At the rev-vdW-DF2 level, bond scission SiH2Cl2* → SiH2Cl* + Cl* on Ru/Si-terminated CsCl-structure RuSi(110) bearing 16.5 Ru per nm² (surface cell area 0.97 nm²) (remark: this method missed its lab check on clean surfaces' barriers; the surface itself rearranges; the program warned about an electronic state; a lower path, on which other bonds change too, may exist; the path may rise further; only an estimate, as no saddle converged) shows an E_TS relative to the gas-phase reactant of -0.25 eV.
At the PBEsol ΔSCF on r²SCAN+rVV10 geometries level, a surface Al atom (bonded to 3 O, and to F of the adsorbate; 0.4 Å above the adsorbate-free surface's top heavy atom) beside reacted SF4 (split into F3S (on O) and F (on Al)) on clean α-Al2O3(0001) (adsorption density 0.73 nm⁻²) (remark: its lab check passed, but had no case like this; its calibration, in a metal, may not carry over; other products may be lower) shows an Al 2p3/2 BE (vs. E_vac of the adsorbate-free surface, one-point calibration to experiment) of 77.95 eV.
At the RPBE//rev-vdW-DF2 level, the reaction Co(iPr-amd)2(g) + 2 SiH3CH3(g) → CoSi2(s) + 2 CH3CH(CH3)NCCH2(g) + 2 CH3CN(g) + 2 C2H4(g) + 7 H2(g) (iPr-amd: N,N'-diisopropylacetamidinate) (remark: this method missed its lab check, putting depositions too far uphill) shows an electronic energy of reaction of 5.05 eV, a reaction free energy at 200 °C with each gas at 1 bar of -3.10 eV, a reaction free energy at 300 °C with each gas at 1 bar of -4.51 eV and a reaction free energy at 400 °C with each gas at 1 bar of -5.93 eV.
According to HSE06 on r²SCAN geometries, a Ga atom (neighbours O at 1.83, 1.87 and 1.96 Å; H at 1.53 Å; nearest metal In at 3.04 Å; 1.53 Å from the defect) at an O vacancy holding two H (charge 0; as two H on metals; the missing O was bonded to 2 In and 2 Ga; nearest metals Ga at 1.8 Å, In at 2.3 Å, Ga at 2.5 Å, In at 2.6 Å and Ga at 3.5 Å) in amorphous In-Ga oxide (In:Ga = 3:1) (remark: such values missed their lab check; a learned potential made the glass; the sign means little, as η is near 1) has a ⁷¹Ga quadrupole coupling constant (C_Q) of 25.9 MHz and an electric field gradient asymmetry parameter of 0.96.
According to r2SCAN meta-GGA, an O atom (neighbours Zn at 1.89 Å (which has 4 O), Zn at 1.96 Å (5 O), Zn at 2.09 Å (5 O), In at 2.12 Å (4 O); 2.89 Å from the defect) at interstitial H (charge -1; as H on metal; nearest metals In at 1.8 Å, Zn at 2.4 Å, Zn at 2.5 Å, In at 2.8 Å and Zn at 3.0 Å) in amorphous indium gallium zinc oxide with an atomic ratio of In:Ga:Zn = 2:1:3 (remark: not checked against measurements; a learned potential made the glass; usually not the lowest form at this charge; without the cell's charged background, about 0.2 eV higher per unit of positive charge; with the core hole its sign may differ) has a ΔE_B(O 1s, initial state) with respect to the pristine-film O average of 0.06 eV and an initial-state chemical shift of the O 1s XPS binding energy from the same atom's defect-free value of -0.48 eV.
At the HSE06 hybrid DFT level, cadmium-site osmium in zinc-blende CdTe (total spin moment of 2 μB in the 0 charge state and 3 μB in the -1 charge state) (remark: the spin is unsure) shows an offset ΔQ of the potential energy curve minima for charge states 0 and -1 of 4.51 amu^½ Å and a largest atomic displacement between the 0 and -1 charge states of 0.16 angstrom.
At the TASK level, a Ga vacancy near the Al2O3/As-terminated In0.5Ga0.5As(001) interface (8.3 Å deep in In0.5Ga0.5As, measured from interface 1 (upper As-terminated (001) face of In0.5Ga0.5As against Al2O3), 4 As neighbours) (remark: one site in one model; a metastable level in HSE06; not converged with the cell's size; a broken-symmetry spin state; the same calculation in HSE06 missed its lab check) shows an E_t − E_v (-1/-2), In0.5Ga0.5As of 0.09 eV.
According to HSE06 hybrid DFT, an Al vacancy near the interface of pseudomorphic Al0.25Ga0.75N on GaN(0001) (1.6 Å into the Al0.25Ga0.75N from interface 1, the Ga face, (0001), of GaN against Al0.25Ga0.75N, at a site bonded to 4 N) (remark: one site in one model; the defect moves or rebonds away from this site) has a net spin magnetic moment in charge state +2 of 1 μ_B, a minimum N–N distance across the vacancy (q = +2) of 1.41 angstrom and a peak single-atom spin from Hirshfeld population analysis, on N, in the +2 charge state of 0.42 μ_B.
According to PBEsol on rescaled r²SCAN geometries, an unsupported nanowire of diameter 1.08 nm with its axis along [2-1-10], made of Ta2N in P-3m1 (21-atom Ta14N7 repeat unit, axial transport at 300 K) (remark: not checked against measurements) has a ballistic conductance for a Fermi level shift of -0.2 eV of 5.98 G₀, a ballistic conductance for a Fermi level shift of -0.1 eV of 5.14 G₀, a ballistic conductance for a Fermi level shift of +0.1 eV of 5.39 G₀ and a ballistic conductance for a Fermi level shift of +0.2 eV of 5.01 G₀.
According to HSE06 on r²SCAN geometries, an O atom (bonded to 2 In and 1 Zn; to 2 In, 1 Ga and 1 Zn without the defect; 2.26 Å from the defect) at an O vacancy (charge +2; the missing O was bonded to 3 In; nearest metals In at 2.3 Å, In at 2.4 Å, In at 2.5 Å, Zn at 3.2 Å and In at 3.4 Å) in amorphous In-Ga-Zn oxide (In:Ga:Zn = 2:1:2) (remark: such values missed their lab check; a learned potential made the glass; includes a lasting rearrangement of the glass) has a C_Q(¹⁷O) of 5.93 MHz.
According to DFT (PBEsol), the band of the Si-O stretch of OH bonded to Si (mixed with the motion of the slab's own bonds; Si-O stretch of O bonded to Mo and Si; the higher in wavenumber of 2 such; 4 modes per cell) at the reacting site after the step O-H* + O-MoOCl3* → (O)2MoOCl2* + HCl (earlier: MoOCl4 binds at O-H and loses Cl as HCl) on amorphous SiO2 slab bearing 4.1 OH per square nanometer of surface (cell area 1.5 nm²) (remark: one small patch, and a learned potential made the glass; another conformer than in r2SCAN+rVV10; the product may have lower forms) has a mean bond length ⟨r⟩ of the stretching bonds of 1.620 angstrom.
According to r2SCAN meta-GGA, a Ga atom (bonded to 4 O; 3.33 Å from the defect) at interstitial H (charge -1; as a hydroxyl; nearest metals In at 2.5 Å, Ga at 2.6 Å, Ga at 2.6 Å, In at 3.0 Å and Ga at 3.2 Å) in amorphous In-Ga mixed oxide with a molar In-to-Ga ratio of 1:5 (remark: such values missed their lab check; a learned potential made the glass; metals trap two of the electrons, and in HSE06 such forms are almost never as stable as charge +1) has a ⁷¹Ga quadrupole coupling constant (C_Q) of -20.4 MHz and an electric field gradient asymmetry parameter of 0.61.
At the rev-vdW-DF2 level, a single Ir atom adsorbed on Ir(211) with 3.7 preadsorbed O atoms per nm² (surface cell area 1.09 nm²) shows a shortest iridium-iridium bond from adsorbate to surface of 2.56 angstrom.
According to G0W0@ωB97X-D3(BJ)//ωB97X-D3(BJ), gaseous ZnCl(NiPr2) (name: chloro(diisopropylamido)zinc) (remark: not checked against measurements) has a BE of occupied level 20 (levels counted from the highest, degeneracies grouped) of 22.5 eV, a BE of occupied level 21 (levels counted from the highest, degeneracies grouped) of 23.2 eV, a BE of occupied level 22 (levels counted from the highest, degeneracies grouped) of 24.1 eV, a BE of occupied level 23 (levels counted from the highest, degeneracies grouped) of 25.2 eV and a BE of occupied level 24 (levels counted from the highest, degeneracies grouped) of 27.5 eV.
At the HSE06 on r²SCAN geometries level, an O atom (neighbours Ga at 1.86 Å (which has 4 O), Zn at 2.01 Å (3 O), Zn at 2.05 Å (4 O), Zn at 2.15 Å (4 O); 2.57 Å from the defect) at an O vacancy with one H 3.9 Å away (charge -1; as H on metal; the missing O was bonded to 1 Ga and 3 Zn; the metals nearest to the vacant site are Zn at 1.5 Å, Zn at 1.6 Å, Zn at 1.8 Å, Zn at 2.0 Å and Zn at 3.3 Å) in amorphous Ga-Zn mixed oxide with a molar Ga-to-Zn ratio of 1:2 (remark: such values missed their lab check; a learned potential made the glass; metals trap two of the electrons, and in HSE06 such forms are almost never as stable as charge +1) shows a C_Q(¹⁷O) of -2.65 MHz and an electric field gradient asymmetry parameter of 0.23.
At the r2SCAN meta-GGA level, an O atom (bonded to 1 Ga and 2 Zn; 3.60 Å from the defect) at an O vacancy holding one H (charge -1; as H on metal; the missing O was bonded to 3 Ga; nearest metals Ga at 1.7 Å, Ga at 2.0 Å, Ga at 2.2 Å, Ga at 3.0 Å and Zn at 3.3 Å) in amorphous InGaZnO4 generated with a cooling rate of 3 K/ps (remark: such values missed their lab check; a learned potential made the glass; metals trap two of the electrons, and in HSE06 such forms are almost never as stable as charge +1) shows a C_Q(¹⁷O) of 2.61 MHz and an electric field gradient asymmetry parameter of 0.69.
At the r²SCAN+rVV10 level, the reaction Ga* + 3 F* + 2 Ga(NMe2)3(g) → Ga vacancy + 3 GaF(NMe2)2(g) at a top Ga atom (originally bonded to 6 F) on GaF3(01-12) surface at a six-coordinate site (2.01 nm² surface cell) (remark: this method missed its lab check on which materials etch) shows an overall ΔE per removed atom of 3.97 eV.
At the collision-limit rate theory on r²SCAN-D4//ωB97X-D3(BJ) level, the exchange reaction Ta(CH3O)5(g) + Zn(C2H5)2(g) → Ta(C2H5)(CH3O)4(g) + Zn(C2H5)(CH3O)(g) (remark: not checked against measurements; no saddle was found, and the real rate may be far lower) shows a log10 of the upper-bound bimolecular rate constant in cm³/(molecule·s) at 100 °C (high-pressure limit) of -19.4, a log10 of the upper-bound bimolecular rate constant in cm³/(molecule·s) at 200 °C (high-pressure limit) of -17.2, a log10 of the upper-bound bimolecular rate constant in cm³/(molecule·s) at 300 °C (high-pressure limit) of -15.7 and a log10 of the upper-bound bimolecular rate constant in cm³/(molecule·s) at 400 °C (high-pressure limit) of -14.6.
According to r2SCAN meta-GGA, a Ga atom (neighbours O at 1.84, 1.86, 1.96 and 2.03 Å; H at 1.75 Å; nearest metal In at 2.97 Å; 1.75 Å from the defect) at an O vacancy holding one H (charge +1; as H on metal; the missing O was bonded to 2 In and 2 Ga; nearest metals Ga at 2.0 Å, In at 2.0 Å, In at 2.2 Å, Ga at 2.5 Å and Ga at 3.7 Å) in amorphous In-Ga mixed oxide with a molar In-to-Ga ratio of 2:1 (remark: not checked against measurements; a learned potential made the glass; without the cell's charged background, about 0.2 eV higher per unit of positive charge; with the core hole its sign may differ) has a ΔE_B(Ga 1s, initial state) with respect to the pristine-film Ga average of 0.06 eV and an initial-state chemical shift of the Ga 1s XPS binding energy from the same atom's defect-free value of 0.27 eV.
At the HSE06 hybrid DFT level, an O vacancy with 2 N in place of 2 O beside it near the interface of SiO2 on the polar faces of GaN (interface 1 between GaN (Ga face, (0001)) and amorphous SiO2, 0.7 Å into the SiO2) (remark: one site in one model; a metastable level; involves a charge at which two N have bonded as N2 or its anion; the defect moves or rebonds away from this site; includes a wider rearrangement of the stack; this method missed its lab check) shows an E_t − E_v (+2/+1), GaN of 0.52 eV.
According to harmonic transition-state theory on r²SCAN+rVV10//rev-vdW-DF2, Al–ligand bond cleavage in adsorbed Al(N(CH3)2)3Cl yielding surface-bound Al(N(CH3)2)2Cl and N(CH3)2 fragments on Al-terminated Ni2Al3(10-11) (remark: the same calculation in rev-vdW-DF2 missed its lab check on barriers) has a base-10 logarithm of the forward reaction rate constant in s⁻¹ at 200 °C of 7.5, a base-10 logarithm of the forward reaction rate constant in s⁻¹ at 300 °C of 8.5, a base-10 logarithm of the forward reaction rate constant in s⁻¹ at 400 °C of 9.3 and a log10 k_b (s⁻¹ per site, unit coverages) at 300 °C of -0.9.
At the r2SCAN meta-GGA level, sulfur-site fluorine next to a hydrogen interstitial defect in 2H-MoS2 (2H polytype, at the measured lattice, charge -1, Cs symmetry, atom: the defect's F, with 1 H and 1 Mo as neighbours) shows a highest single-atom vibrational wavenumber with all other atoms frozen of 389 cm^-1, an Einstein wavenumber along the intermediate principal axis (all other atoms fixed) of 276 cm^-1 and a lowest principal Einstein frequency of the atom with the rest of the lattice held fixed of 182 cm^-1.
According to HSE06 hybrid DFT, carbon-site sulfur next to silicon-site vanadium in 4H-SiC (4H polytype, charge 0, spin 3/2, on the quasi-cubic site of C and the quasi-cubic site of Si, about Cs symmetry, nucleus: C with 3 Si at 1.81 to 1.83 Å and 1 V at 2.02 Å, 2.02 Å from the atom with the most spin) has a ¹³C hyperfine A-tensor eigenvalue closest to zero of -7.64 MHz, an intermediate-magnitude principal value of the ¹³C hyperfine tensor of -9.21 MHz, a largest-magnitude principal component of the carbon-13 HFC tensor of -11.2 MHz and a core-polarization correction to the ¹³C Fermi-contact hyperfine coupling of 1.02 MHz.
At the HSE06 on r²SCAN geometries level, an O atom (bonded to 2 In and 2 Zn; 3.40 Å from the defect) at an O vacancy holding one H (charge +1; as H on metal; the missing O was bonded to 2 In and 2 Zn; nearest metals Zn at 1.9 Å, Zn at 2.0 Å, In at 2.2 Å, In at 2.4 Å and Ga at 3.3 Å) in amorphous indium gallium zinc oxide with an atomic ratio of In:Ga:Zn = 5:1:3 (remark: such values missed their lab check; a learned potential made the glass) shows a C_Q(¹⁷O) of 4.42 MHz.
At the rev-vdW-DF2 level, the reaction Ru(CH2CHCHCH2)(PhEt)* → Ru(PhEt)* + CH2CHCHCH2* on Ru(10-15) precovered with 5.9 O per nm² (1.69 nm² cell, PhEt: ethylbenzene) (remark: this method missed its lab check on clean surfaces' barriers; the layer rearranges into a higher form than its reference, and a lower one may exist; the search may have missed a lower arrangement of the layer) shows an energy barrier for the surface reaction from the adsorbed initial state of 0.05 eV and an E_TS relative to the gas-phase reactant of -2.90 eV.
According to transition-state theory with Eckart tunneling on PBE0-D3(BJ)//ωB97X-D3(BJ), the gas-phase protolysis MoCl4 + CH3SH → Mo(CH3S)Cl3 + HCl (remark: the same calculation in ωB97M-V missed its lab check on rates) has a decadic logarithm of the reaction rate constant in cm³ per molecule per second at 100 °C in the high-pressure limit of -15.2, a decadic logarithm of the reaction rate constant in cm³ per molecule per second at 200 °C in the high-pressure limit of -14.9, a decadic logarithm of the reaction rate constant in cm³ per molecule per second at 300 °C in the high-pressure limit of -14.6 and a decadic logarithm of the reaction rate constant in cm³ per molecule per second at 400 °C in the high-pressure limit of -14.4.
At the LAK on r²SCAN geometries level, a Ga atom (bonded to 4 O; 3.41 Å from the defect) at an O vacancy (charge +2; the missing O was bonded to 3 Ga; nearest metals Ga at 2.0 Å, Ga at 2.2 Å, Ga at 2.6 Å, Ga at 3.1 Å and Ga at 3.4 Å) in Ga2O3 with an amorphous structure (remark: such values missed their lab check; a learned potential made the glass) shows a ⁷¹Ga quadrupole coupling constant (C_Q) of 18.6 MHz.
At the r2SCAN meta-GGA level, silicon-site silver in RhSi in Pnma (element-rich limits at μ_i = μ_i(pure element) or where a vacancy formation energy reaches zero, other compounds neglected) (remark: not checked against measurements) shows a heat of solution of bulk silver at the Rh-rich limit of 1.78 eV and a heat of solution of bulk silver at the Si-rich limit of 3.48 eV.
At the r²SCAN+rVV10//rev-vdW-DF2 level, the reaction CuI* → Cu* + I* on Al/Cu-terminated θ-CuAl2(101) (remark: this method puts whole depositions too far uphill) shows a Δ_rE for separately adsorbed species of -0.11 eV.
At the LAK ΔSCF on r²SCAN geometries level, an O atom (bonded to 1 Ti at 1.87 Å and 2 Zr at 2.12 to 2.22 Å; 2.8 Å from the defect's centre; 1.9 Å into the amorphous ZrO2 from the electrode's outer plane) at F on O's site (1.9 Å into the amorphous ZrO2 from the electrode's outer plane) in a stack of TiN(001)/a-ZrO2/TiN(001) (+5.2 O/nm²) (remark: atoms' shifts narrowly missed their lab check; one small model of the interface; the shift's zero is unsure by a few tenths of an eV) shows a ΔE_B(O 1s) relative to the mean E_B 3 to 5.5 Å from the metal in amorphous ZrO2 without the defect of 0.06 eV.
At the ωB97X-D3(BJ) level, the gas-phase reaction Ti(CH3CH(CH3)O)4 + HI → Ti(CH3CH(CH3)O)3I + CH3CH(CH3)OH shows a length of the newly formed Ti–I bond in the first product of 2.60 angstrom, a MBO(Ti–I) for the new bond in the first product of 0.99, a partial atomic charge (Hirshfeld) on Ti in product 1 of 0.50 e, a H-O distance (new bond, second product) of 0.96 angstrom and a Mayer bond order between the newly bonded H and O atoms in the second product of 0.98.
According to optB88-vdW//rev-vdW-DF2, the reaction cyclo[CH(SiH)CHCHCHCH]* → (Cp)* + SiH* on Si-terminated HfSi(210) (axes b < c < a) (remark: not checked against measurements) has a Δ_rE for separately adsorbed species of -0.46 eV.